Calculated properties

formula & space group & case & theory & remark & relative energy vs. the 2H polytype [meV atom⁻¹] \\
\hline
rhenium ditelluride & Pa-3 & - & rev-vdW-DF2 & - & 35.12 \\
3R-tantalum disulfide & - & R3m starting geometry (form 1) & LDA & doubtful: it includes the strain energy of another functional's geometry & 5.21 \\
3R-tantalum diselenide & - & R3m starting geometry (form 1) & LDA & doubtful: it includes the strain energy of another functional's geometry & -5.63 \\